W₂CrO₉ [P1̄] by r²SCAN+rVV10 => average volume per atom 13.1 Å³ per atom
Sn₂Sr₃Se₅ [C2/m] by r²SCAN+rVV10 => average volume per atom 29.3 Å³ per atom
HfNCl [R3̄m] by r²SCAN+rVV10 => average volume per atom 16.9 Å³ per atom
Ni₆GeP₂ [P6̄2c] by r2SCAN => average volume per atom 11.2 Å³ per atom
Zn₂Cd₂PSe₂Br [Pc] by r²SCAN+rVV10 => average volume per atom 25.6 Å³ per atom
Ta₃Zn₄NF₂₀ [C2/m] by r2SCAN => average volume per atom 15.6 Å³ per atom
ReDyK₂O₆ [Fm3̄m] by PBE0 => average volume per atom 14.0 Å³ per atom
Ca₂LiICl₄ [P1̄] by r²SCAN+rVV10 => average volume per atom 29.6 Å³ per atom
BeSi₄O₉ [C2] by HSE06 => average volume per atom 13.4 Å³ per atom
Bi17Se4 [R-3m] by r²SCAN+D4 => average volume per atom 33.9 Å³ per atom
Sc₂₁BaB₂₄Sb₆N₆ [P6̄2m] by PBEsol => average volume per atom 13.2 Å³ per atom
Sc₂LiTe₄ [R3̄m] by r²SCAN+rVV10 => average volume per atom 27.8 Å³ per atom
Ru₂Sr₃O₉ [R3̄m] by r2SCAN => average volume per atom 12.4 Å³ per atom
Ti4F15 [P21] by r²SCAN+U+rVV10 => average volume per atom 16.7 Å³ per atom
Cd₂Ag₂P₃S₉ [C2/m] by HSE06 => average volume per atom 24.4 Å³ per atom
IrRu₄Si₅ [R3̄m] by r2SCAN => average volume per atom 12.6 Å³ per atom
MoTa₁₄HfAg₁₆O₄₈ [R3] by r²SCANh => average volume per atom 12.1 Å³ per atom
Cd₈Te₇Se [F4̄3m] by r²SCAN+rVV10 => average volume per atom 33.8 Å³ per atom
RbY2Au4 [I4/mmm] by r2SCAN => average volume per atom 25.2 Å³ per atom
Ti₂Bi₂O₇ [P4₁2₁2] by r2SCAN => average volume per atom 12.9 Å³ per atom
Sn₅Al₃Ir₈Ta₈Li₃ [Pmm2] by PBEsol => average volume per atom 17.2 Å³ per atom
Ba9Hg2Se9 [I4/mmm] by r²SCAN+rVV10 => average volume per atom 34.9 Å³ per atom
Hg₆Zr₆C₅ [P3̄m1] by r2SCAN => average volume per atom 17.6 Å³ per atom
TiCuS₂ [R3m] by r2SCAN => average volume per atom 16.4 Å³ per atom
CsHf3Ta2B12 [Pbcm] by r2SCAN => average volume per atom 13.0 Å³ per atom
Zn₂CuPt [Fm3̄m] by r²SCAN+rVV10 => average volume per atom 13.3 Å³ per atom
Zn₃BeSr₂P₄ [P3̄m1] by r2SCAN => average volume per atom 19.7 Å³ per atom
HfNTe [P2/c] by r2SCAN => average volume per atom 25.1 Å³ per atom
Ga5SbAs4 [Cmc21] by r2SCAN => average volume per atom 23.9 Å³ per atom
Cu₃Os₅Er₈ [P4/mmm] by r2SCAN => average volume per atom 19.1 Å³ per atom
AlSi4C4N [Pmn21] by r2SCAN => average volume per atom 10.4 Å³ per atom
Na2VCl6 [P-3] by r²SCAN+rVV10 => average volume per atom 24.2 Å³ per atom